First-principles data

| Formula | Space group | Case | Functional | Remark | Result |
|---|---|---|---|---|---|
| niobium diboride (NbB2) | P6/mmm, No. 191 | In-on-Nb substitution (InNb) | r²SCAN | - | In Bader charge 1.33 e; μ(In) 0 Bohr magnetons; Ω_rel 4.2 Å^3; minimum In-B distance 2.49 Å; minimum In-Nb distance 3.10 Å |
| rutile (titanium(IV) oxide) | - | Al–H defect pair (Al_Ti–H_i), charge 0, C1 symmetry, local vibrational mode: the 2nd highest of 2, a bend or wag of H across its bond to O | r²SCAN | the perfect host has unstable modes in r2SCAN | ω_harm 1067 cm-1; harmonic LVM frequency with one ¹⁶O located 0.98 Å from the defect H replaced by ¹⁸O 1065 cm-1 |
| gas-phase ligand exchange Cu(hfac)(cod) + AlH3 → CuH(cod) + AlH2(hfac) | - | cod: 1,5-cyclooctadiene, hfac: hexafluoroacetylacetonate | PW6B95-D3(BJ)//ωB97X-D3(BJ) | not checked against measurements | enthalpy change of the reaction at 298 K -61.2 kJ/mol |
| aluminium nitride (AlN) | - | Tc-on-Al substitution (TcAl), total magnetic moment 2 μB for q = +2 and 1 μB for q = +1 | HISS | such barriers missed their lab check, and real ones can be far lower | classical barrier to hole trapping by the defect in charge state +1, from configuration-coordinate curves 0.72 eV; Marcus-theory energy barrier to hole capture, initial charge +1 0.62 eV |